LDA gives a substitutional selenium impurity at the sulfur site in Ag1 Mn1 S4 Zn2 (I-42m, no. 121) (1 out of 16) a density of states within about 0.4 eV of the Fermi energy of 0.281 states/eV per atom, a spin polarization P close to the Fermi level of 98.33 %, a net spin magnetic moment per cell of 16 μB and a maximum site-projected spin moment of 3.655 μB. PBEsol gives Al6 Co1 Rh2 Ru3 (Cmmm, no. 65) (remark: doubtful: it relaxed to a cell whose proportions differ from the given one's by over 8%) a density of states within about 0.4 eV of the Fermi energy of 0.511 states/eV per atom, a VRH shear modulus G of 118.4 GPa, a Young's modulus (Voigt–Reuss–Hill average) of 299.2 GPa, a highest zone-center phonon frequency of the computed cell of 385.2 cm⁻¹, a mixing energy relative to RuCoAl2 and RuRhAl2 in the P4/mmm structure of 7.414 meV per atom and a ν_VRH of 0.264. vdW-DF gives a substitutional copper impurity at the cobalt site (site 4 of 7) in Co7 Ni1 Pd2 (P3m1, no. 156) (with 14.3% copper) a density of states within about 0.4 eV of the Fermi energy of 0.960 states/eV per atom, a spin polarization P close to the Fermi level of -61.64 %, a net spin magnetic moment per cell of 11.08 μB and a maximum site-projected spin moment of 1.742 μB. r2SCAN+D3(BJ) predicts that Ba3 In1 O9 Sb2 (P-3m1, no. 164) has a density of states within about 0.4 eV of the Fermi energy of 0.052 states/eV per atom. PBEsol gives Ge1 Ni9 Sb2 (P4/mmm, no. 123) a density of states within about 0.4 eV of the Fermi energy of 0.694 states/eV per atom, a VRH shear modulus G of 80.93 GPa, a Young's modulus (Voigt–Reuss–Hill average) of 214.0 GPa, an elastic stiffness coefficient c11 of 292.8 GPa, an elastic stiffness coefficient c12 of 154.5 GPa and an elastic stiffness coefficient c13 of 155.9 GPa. BEEF-vdW predicts that Bi1 Sn4 Te5 (I4/m, no. 87) has a density of states within about 0.4 eV of the Fermi energy of 0.435 states/eV per atom. BLYP predicts that Ir3 Ru3 V2 (Pm, no. 6) has a density of states within about 0.4 eV of the Fermi energy of 0.960 states/eV per atom. r2SCAN gives a neutral zirconium vacancy defect in Pd2 Sb1 Zr1 (P63/mmc, no. 194) (32 atoms per supercell) a density of states within about 0.4 eV of the Fermi energy of 0.553 states/eV per atom. r2SCAN+rVV10 predicts that Al6 Co1 Cu2 Ir1 (P3m1, no. 156) has a density of states within about 0.4 eV of the Fermi energy of 0.261 states/eV per atom. LDA gives a neutral Pd vacancy in CePdSb2 (P4/nmm) (32-atom cell) a density of states within about 0.4 eV of the Fermi energy of 2.546 states/eV per atom. r2SCAN gives a substitutional hydrogen impurity at the oxygen site (6-fold site) in Ba1 Nb4 O6 (P4/mmm, no. 123) (1 out of 24) a density of states within about 0.4 eV of the Fermi energy of 0.222 states/eV per atom. BEEF-vdW predicts that Co5 Ir1 Pd6 (Cm, no. 8) (two solute atoms near each other) has a density of states within about 0.4 eV of the Fermi energy of 1.146 states/eV per atom, a spin polarization P close to the Fermi level of -52.95 % and a maximum site-projected spin moment of 1.986 μB. SOGGA gives a substitutional manganese impurity at the copper site in Al4 Cu2 Rh1 (Cmmm, no. 65) (1 out of 8) a density of states within about 0.4 eV of the Fermi energy of 0.319 states/eV per atom. HSE06 predicts that a neutral strontium vacancy defect (next to 4 Au and 8 Ge) in Au1 Ge3 Sr2 (Fmmm, no. 69) (24 atoms per supercell) has a density of states within about 0.4 eV of the Fermi energy of 0.259 states/eV per atom. r2SCAN+rVV10 predicts that LaCoIrGe2 (I-4m2) has a density of states within about 0.4 eV of the Fermi energy of 0.529 states/eV per atom. WC gives a substitutional mercury impurity at the gold site in Au1 Pt6 Rh1 (P4/mmm, no. 123) (1 out of 4) a density of states within about 0.4 eV of the Fermi energy of 1.451 states/eV per atom. r2SCAN predicts that a neutral nickel vacancy defect (7-fold site) in Co1 Hf2 Ni2 Si4 (P3m1, no. 156) (36 atoms per supercell) has a density of states within about 0.4 eV of the Fermi energy of 0.493 states/eV per atom. MVS predicts that Ba2 O9 Ti5 (P4/mmm, no. 123) has a density of states within about 0.4 eV of the Fermi energy of 0.342 states/eV per atom. HSE06 predicts that Ca2RhNiGe2 (P-4m2) has a density of states within about 0.4 eV of the Fermi energy of 0.626 states/eV per atom. HSE06 gives La2 Sc1 (Immm, no. 71) a density of states within about 0.4 eV of the Fermi energy of 1.148 states/eV per atom. HSEsol predicts that a substitutional gold impurity at the copper site in L12 PdCu3 (Pm-3m, no. 221) (with 16.7% gold) has a density of states within about 0.4 eV of the Fermi energy of 0.206 states/eV per atom. optB88-vdW predicts that a substitutional niobium impurity at the chromium site in Al1 Cr1 Mn1 (I4mm, no. 107) (1 out of 9) has a density of states within about 0.4 eV of the Fermi energy of 0.660 states/eV per atom. HSEsol gives FeAl3Si2 (Pbcn) a density of states within about 0.4 eV of the Fermi energy of 0.206 states/eV per atom. vdW-DF-cx gives Ag1 Al7 La2 (P4mm, no. 99) a density of states within about 0.4 eV of the Fermi energy of 0.393 states/eV per atom. MS0 predicts that a substitutional iron impurity at the iridium site in Ir2 O6 Sr1 (P-31m, no. 162) (1 out of 6) has a density of states within about 0.4 eV of the Fermi energy of 0.463 states/eV per atom, a spin polarization P close to the Fermi level of -9.52 %, a net spin magnetic moment per cell of 5.041 μB and a maximum site-projected spin moment of 1.565 μB. SCAN gives a neutral bismuth vacancy defect in Bi1 Si2 Sr5 (I4/mcm, no. 140) (32 atoms per supercell) a density of states within about 0.4 eV of the Fermi energy of 0.345 states/eV per atom. r2SCAN gives neutral antisite silver on the tellurium sublattice in Ag1 Sc6 Te2 (P-62m, no. 189) (27 atoms per supercell) a density of states within about 0.4 eV of the Fermi energy of 1.126 states/eV per atom. optB88-vdW predicts that ordered ScP0.5As0.5 (P4/mmm, no. 123) has a density of states within about 0.4 eV of the Fermi energy of 0.132 states/eV per atom. revTPSS gives MoSe2 (Pa-3) a density of states within about 0.4 eV of the Fermi energy of 0.347 states/eV per atom, a spin polarization P close to the Fermi level of -38.58 % and a maximum site-projected spin moment of 1.926 μB. PBEsol gives Co substituting for Pd in SrMgPdSi2 (I-4m2) (1 in 5) a density of states within about 0.4 eV of the Fermi energy of 0.442 states/eV per atom, a spin polarization P close to the Fermi level of -5.24 %, a net spin magnetic moment per cell of 0.399 μB and a maximum site-projected spin moment of 0.329 μB. HISS predicts that a substitutional vanadium impurity at the tantalum site in Ta1 Ti5 (P-62m, no. 189) (1 out of 6) has a density of states within about 0.4 eV of the Fermi energy of 0.827 states/eV per atom. N12 gives neutral antisite silver on the aluminum sublattice in Ag1 Al1 La1 Y1 (F-43m, no. 216) (32 atoms per supercell) a density of states within about 0.4 eV of the Fermi energy of 0.924 states/eV per atom.